Calculated properties

r2SCAN+rVV10 run on tetragonal barium tetrafluorostannate finished: quadrupole splitting of ¹¹⁹Sn = 2.15 mm/s
HSE06 run on vanadyl arsenate in P4/n finished: computed band gap = 3.70 eV